First-principles data

compound	symmetry	system	theory	V/N [Å3/atom]
Ge3Sn3Si2	Cm	at 4.5 GPa	PBE	26.8